Calculated properties

crystal & space group & system & theory & remark & result & expt. \\
\hline
Ru$_3$NbO$_8$ & No. 65 & - & MACE-MPA-0 (machine-learned potential) & - & formation energy from the elements -1.5 eV atom⁻¹ & - \\
TlLiGe & No. 186 & - & PW91 & - & density of states within about 0.2 eV of the Fermi energy 0.200 states/eV per atom & - \\
MnI$_2$ & - & free-standing 2D crystal, uniaxial strain ε$_{xx}$ = +1%, x ∥ shortest lattice vector & PBEsol & - & resulting in-plane strain in the transverse direction -0.293 % & - \\
Fe$_2$CuSr$_3$O$_6$ & No. 123 & [100] axis strained uniaxially by +0.75% & PBE & - & atomic volume 14 A^3/atom & - \\
InAlPSb & P3m1 & - & PET-MAD-S 1.6 (machine-learned potential) & - & elastic stiffness c44 22.22 GPa; VRH Poisson's ratio 0.288; Vickers hardness (empirical model) 4.236 GPa; longitudinal sound velocity v$_l$ (polycrystalline) 4.604 km s⁻¹; S-wave velocity of the polycrystalline material 2.511 km s⁻¹; Debye temperature from elastic constants 276.3 K & - \\
AlB2N3 & Cm & at 4 GPa & rev-vdW-DF2 & - & unit-cell parameter a 12.38 Å; lattice parameter b 2.631 Å; c lattice constant 7.351 Å; crystal density 2.843 g/cm^3; nearest-neighbor distance averaged over all atoms 1.506 Å; min. Al–1NN distance 1.762 Å & - \\
MnLiAs & No. 129 & - & SevenNet-l3i5 (machine-learned potential) & - & atomic volume 15 A^3/atom & - \\
HAlO2 & Pnma & on the lattice of HGaO2 & rSCAN & - & electron effective mass m* 0.38 m0 & - \\
Al$_2$InP$_2$As & No. 156 & sheared by +2.25% between the [1$\bar{1}$00] and [11$\bar{2}$0] axes & GFN1-xTB (tight binding) & - & energy relative to the unstrained structure 1.007 meV/atom; stress in shear 0.648 GPa & - \\
AsSb3SeTe5 & Cm & - & PET-OMAD-S (machine-learned potential) & doubtful: it includes the strain energy of another functional's geometry & formation energy from the elements -0.1 eV atom⁻¹ & - \\
Cs2SeBrF6 & Fm-3m & - & LDA & - & density of states within about 0.2 eV of the Fermi energy 0.396 states/eV per atom & - \\
CrMoC$_2$S$_2$ & No. 10 & - & PET-OMat-S (machine-learned potential) & without LO-TO splitting & top zone-centre optical mode 713 cm⁻¹ & - \\
TaWN2 & P-6 & on the lattice of TaTiN2 & LDA & - & density of states within about 0.4 eV of the Fermi energy 0.455 states/eV per atom & - \\
Cr$_2$BiInO$_6$ & No. 146 & - & PBE & - & atomic volume 12 A^3/atom & - \\
Cr$_4$Bi$_3$YO$_{14}$ & No. 166 & - & PBE+U & - & atomic volume 12 A^3/atom & - \\
wolframite-type ScTaO4 & P2/c & -1.5% uniaxial strain along [001] & PBE & - & energy relative to the unstrained structure 1.841 meV/atom; tension-positive uniaxial stress -3.171 GPa & - \\
Cu$_2$OSe & No. 115 & - & PBE & - & atomic volume 16 A^3/atom & - \\
Mg$_3$B$_2$Se$_6$ & No. 58 & - & HSE06@PBE & - & calculated smallest valence-to-conduction band gap at the same k-point 2.369 eV & - \\
TiO$_2$ & No. 14 & using the ZrO$_2$ cell parameters & PBE & - & calculated bandgap 2.4 eV & TiO2 (TiO2(B)): band gap 3.0 eV (n-type) \\
cubic ReO$_3$ & No. 221 & +2% uniaxial deformation along [001], cell otherwise fixed & PBE & - & wavenumber of the lowest-lying optical phonon at the Brillouin zone centre (negative if imaginary) 296.5 cm⁻¹ & - \\
AlLuLa$_2$O$_6$ & No. 123 & using the La$_2$ScAlO$_6$ cell parameters & r2SCAN & - & nearest-neighbor distance averaged over all atoms 2.057 Å; mean Lu-site bond distance (CN = 6) 2.022 Å & - \\
Nb$_3$CoS$_6$ & No. 182 & (0001) in-plane biaxial strain of +1.5% & LDA & - & calculated bandgap 0.0 eV & unstrained Nb3CoS6 (P6322): band gap 0 eV (metallic, no gap) \\
K2HgAs & P63/mmc & -1% biaxial strain in the (10-10) plane & PBEsol & - & atomic volume 30 A^3/atom & - \\
tetragonal BaTiO3 & P4mm & +1% biaxial strain in the (001) plane & PET-OMAD-S (machine-learned potential) & - & energy relative to the unstrained structure 2.163 meV/atom; mean in-plane stress (negative in compression) 2.697 GPa & - \\